formula; space group; system; method; remark; result
initially bare Ni(111), after adsorbing 1.6 S per nm²; -; 0.62 nm² cell; RPBE//r²SCAN+rVV10; "its electronic state is in doubt; r2SCAN+rVV10 missed its lab check on level shifts"; "work function 5.03 eV; modification-induced work function change, ΔΦ 0.11 eV"
CuAl2; I4/mcm; free-standing 0.49 nm diameter [110] nanowire, 11 atoms per unit cell, composition Al7Cu4; PBEsol on rescaled r²SCAN geometries; "this method missed its lab check on elements' work functions; partly reconstructed from the ideal cut"; work function 4.14 eV
Al(111) substrate with a pseudomorphic Au coating; -; 3 ML; r²SCAN+rVV10; -; "work function 5.42 eV; shortest distance between the first layer and substrate Al atoms 2.69 Å; layer-resolved Hirshfeld spin moment per atom of the top layer, absolute value 0.00 μB; top-layer εd relative to EF -3.68 eV"
an adlayer of CH2CHCH2 on Ir(111); -; 1.03 nm² cell; rev-vdW-DF2; -; "eΦ at an adsorbate coverage of 1.0 per nm² 4.96 eV; Δq_Bader per adsorbate (mean, negative for electron gain) at 1.0 nm⁻² -0.02 e; eΦ at an adsorbate coverage of 1.9 per nm² 4.49 eV; Δq_Bader per adsorbate (mean, negative for electron gain) at 1.9 nm⁻² -0.10 e; eΦ at an adsorbate coverage of 2.9 per nm² 4.14 eV; Δq_Bader per adsorbate (mean, negative for electron gain) at 2.9 nm⁻² -0.14 e"